First-principles data

Calculations on B on C's site next to O on C's site in 4H-SiC in P63mc (4H polytype, charge 0, spin 1/2, on the hexagonal site of C and the quasi-cubic site of C, about Cs symmetry, nucleus: Si with 3 C at 1.86 to 1.87 Å, with the most spin) with PBEsol on HSE06 geometries (remark: the isotropic part lacks core polarization) yield an isotropic hyperfine interaction with the ²⁹Si nucleus of -255 MHz and an axial spin-dipolar term b of the ²⁹Si A-tensor (A∥ = a_iso + 2b) of -52.9 MHz.

With transition-state theory on r2SCAN+rVV10, we obtain for the reaction HfCl4 → HfCl3* + Cl* at a full inhibitor layer of butanethiol (bound by BuSH → C4H9S* + H*; 2.5 per nm²) on clean (100) surface of TiC (supercell area 1.21 nm², p_gas = 10 Pa) (remark: not checked against measurements; an unconfirmed saddle; the product can fall back, so it assumes a further step that takes 1 s; with estimated vibrations) a lg(r_net / s⁻¹) per site, competing pathways excluded, T = 150 °C of -8.6, a lg(r_net / s⁻¹) per site, competing pathways excluded, T = 250 °C of -6.8 and a lg(r_net / s⁻¹) per site, competing pathways excluded, T = 350 °C of -5.5.

Calculations on the decomposition of the NH adsorbate to H and N adatoms on aluminum-terminated Al3Ti(110) with harmonic transition-state theory on optB88-vdW//rev-vdW-DF2 (remark: the same calculation in rev-vdW-DF2 missed its lab check on barriers) yield a log10 of the rate constant of the forward reaction in s⁻¹ at 200 °C of 0.7, a log10 of the rate constant of the forward reaction in s⁻¹ at 300 °C of 2.9, a log10 of the rate constant of the forward reaction in s⁻¹ at 400 °C of 4.5 and a log10 kb (s⁻¹ per site, unit coverages) at 300 °C of 5.4.

With r2SCAN, we obtain for a self-supporting film (orientation (100), thickness 0.44 nm) of cubic cobalt disilicide in Fm-3m, #225 (3-atomic-layer slab, Si termination on both surfaces, 300 K, current ∥ [001]) (remark: not checked against measurements) a ballistic Landauer conductance per unit width at μ − EF = -0.2 eV of 7.81 G₀/nm, a ballistic Landauer conductance per unit width at μ − EF = -0.1 eV of 7.59 G₀/nm, a ballistic Landauer conductance per unit width at μ − EF = +0.1 eV of 8.15 G₀/nm and a ballistic Landauer conductance per unit width at μ − EF = +0.2 eV of 8.10 G₀/nm.